formula & case & functional & remark & result \\
\hline
surface reaction CH$_{3}$CHCHC(a) → CH$_{2}$CHCHC(a) + H(a) on the Si termination of HfSi(210) (unit cell axes b < c < a) & - & optB88-vdW//rev-vdW-DF2 & the same calculation in rev-vdW-DF2 missed its lab check & forward barrier E$_{a}$,fwd, referenced to the adsorbed reactant 0.92 eV \\
the reaction SiCl4* → SiCl3* + Cl* on Ni/Si-terminated NiSi(111) precovered with 1.9 dmap per nm² & 1.54 nm² cell, dmap: 1-dimethylamino-2-propoxide & RPBE//rev-vdW-DF2 & the layer has a lower arrangement that the search missed; DFT didn't follow the whole path; the reactant is unbound in this method, so this means little & forward barrier E$_{a}$,fwd, referenced to the adsorbed reactant 1.40 eV \\
H$_{2}$O* dissociation to OH* + H* on CH$_{2}$CHCH$_{2}$/Ru(0001) with 2.9 CH$_{2}$CHCH$_{2}$ species/nm² & A = 1.02 nm² & optB88-vdW//rev-vdW-DF2 & the same calculation in rev-vdW-DF2 missed its lab check on clean surfaces' barriers & forward barrier E$_{a}$,fwd, referenced to the adsorbed reactant 0.64 eV; E$_{a}$ of the reverse step, with the products adsorbed apart as the reference 1.16 eV \\
loss of one H atom from adsorbed CH$_{3}$CH(CH$_{3}$)NCHCNC(CH$_{3}$)CH$_{3}$ to the Co/Si-terminated CoSi$_{2}$(110) surface, leaving CH$_{3}$CH(CH$_{2}$)NCHCNC(CH$_{3}$)CH$_{3}$* and H* & - & r2SCAN+rVV10//rev-vdW-DF2 & the same calculation in rev-vdW-DF2 missed its lab check & forward barrier E$_{a}$,fwd, referenced to the adsorbed reactant 0.83 eV \\
reaction CHCHCHCHCCHCH* → CHCHCHCHC* + C$_{2}$H$_{2}$* on Al/Cu-terminated η2-CuAl(001) (axes b < c < a) & - & optB88-vdW//rev-vdW-DF2 & the same calculation in rev-vdW-DF2 missed its lab check; the surface itself rearranges; only an estimate, as no saddle converged & forward barrier E$_{a}$,fwd, referenced to the adsorbed reactant 1.92 eV \\
reaction CH3OH* → CH3* + OH* on Ir(211) precovered with 1.6 (MeCp) per nm² & A = 1.82 nm² & rev-vdW-DF2 & this method missed its lab check on clean surfaces' barriers; a lower path, on which other bonds change too, may exist & forward barrier E$_{a}$,fwd, referenced to the adsorbed reactant 1.46 eV; E$_{a}$ of the reverse step, with the products adsorbed apart as the reference 2.60 eV; apparent activation barrier, referenced to the gas-phase reactant 0.67 eV \\
surface reaction HCOOH(ads) → HCO(ads) + OH(ads) on CO-covered Mo(321) (9.0 CO per nm²) & A = 1.11 nm² & RPBE//rev-vdW-DF2 & the surface itself rearranges; the layer has a lower arrangement that the search missed; the barrier may be too high, as the path starts above the reactants' lowest state; the layer rearranges into a higher form than its reference, and a lower one may exist; the search may have missed a lower arrangement of the layer & forward barrier E$_{a}$,fwd, referenced to the adsorbed reactant 0.28 eV \\
reaction Ta(HN(CH3)2)(N(CH3)2)4N* → Ta(N(CH3)2)4N* + HN(CH3)2* on N-terminated ε-TaN(10-11) & - & rev-vdW-DF2 & this method missed its lab check & forward barrier E$_{a}$,fwd, referenced to the adsorbed reactant 0.24 eV \\
CH* → C* + H* on Rh(100) & - & r2SCAN+rVV10//rev-vdW-DF2 & the same calculation in rev-vdW-DF2 missed its lab check & forward barrier E$_{a}$,fwd, referenced to the adsorbed reactant 0.61 eV \\
CNH(ads) → CN(ads) + H(ads) on Al-terminated NiAl(100) & - & rev-vdW-DF2 & this method missed its lab check & forward barrier E$_{a}$,fwd, referenced to the adsorbed reactant 1.64 eV \\
the reaction CoH(PF3)4* → Co(PF3)4* + H* on Co/Si-terminated CoSi(100) precovered with 3.8 I per nm² & 1.56 nm² cell & r2SCAN+rVV10//rev-vdW-DF2 & the same calculation in rev-vdW-DF2 missed its lab check on clean surfaces' barriers; the search may have missed a lower arrangement of the layer; the slab's lower magnetic state isn't used & forward barrier E$_{a}$,fwd, referenced to the adsorbed reactant 0.82 eV \\
O-transfer step from adsorbed CH$_{3}$NC(CH$_{3}$)NCH$_{2}$O to the Cu(111) surface, CH$_{3}$NC(CH$_{3}$)NCH$_{2}$O* → CH$_{3}$NC(CH$_{3}$)NCH$_{2}$* + O* & - & optB88-vdW//rev-vdW-DF2 & the same calculation in rev-vdW-DF2 missed its lab check & forward barrier E$_{a}$,fwd, referenced to the adsorbed reactant 0.94 eV \\
conversion of the ring species cyclo[C(CHCH)CHCHCHCH]* to cyclo[C(CHC)CHCHCHCH]* with release of H* onto Al/Ru-terminated RuAl(110) & - & RPBE//rev-vdW-DF2 & - & forward barrier E$_{a}$,fwd, referenced to the adsorbed reactant 0.64 eV \\
Ti(CH$_{3}$)Cl$_{3}$* → Ti(CH$_{3}$)Cl$_{2}$* + Cl* on H-precovered, Al-terminated Al$_{3}$Ti(110) (17.1 H/nm²) & A = 1.4 nm² & rev-vdW-DF2 & this method missed its lab check on clean surfaces' barriers; the search may have missed a lower arrangement of the layer & forward barrier E$_{a}$,fwd, referenced to the adsorbed reactant 0.14 eV \\
HBr* to Br* + H* step over Si-terminated tetragonal WSi$_{2}$(112) pre-covered by Br at 6.4 per nm² & A = 1.24 nm² & rev-vdW-DF2 & this method missed its lab check on clean surfaces' barriers; the surface itself rearranges; the layer has a lower arrangement that the search missed & forward barrier E$_{a}$,fwd, referenced to the adsorbed reactant 0.47 eV \\
the reaction AlHCl2* → AlHCl* + Cl* on Al-terminated D023-ZrAl3(110) & - & optB88-vdW//rev-vdW-DF2 & the same calculation in rev-vdW-DF2 missed its lab check & forward barrier E$_{a}$,fwd, referenced to the adsorbed reactant 0.28 eV; apparent activation barrier, referenced to the gas-phase reactant -1.83 eV \\
the reaction Hf(HCl)Cp(NH)Cl* → HfCp(NH)Cl* + HCl* on Hf/N-terminated HfN(100) & - & optB88-vdW//rev-vdW-DF2 & the same calculation in rev-vdW-DF2 missed its lab check; only an estimate, as no saddle converged; a reactant or product has no intact minimum & forward barrier E$_{a}$,fwd, referenced to the adsorbed reactant 0.14 eV \\
reaction Cu(hfac)(cod)* → Cu(CF3C(O)CC(CF3)O)(cod)* + H* on Al-terminated θ-CuAl2(001) precovered with 3.8 C2H5 per nm² & 1.83 nm² cell, cod: 1,5-cyclooctadiene, hfac: hexafluoroacetylacetonate & rev-vdW-DF2 & this method missed its lab check on clean surfaces' barriers; the layer rearranges into a higher form than its reference, and a lower one may exist; an adsorbed state may be short-lived; it may split as it lands; the surface itself rearranges & forward barrier E$_{a}$,fwd, referenced to the adsorbed reactant 2.37 eV \\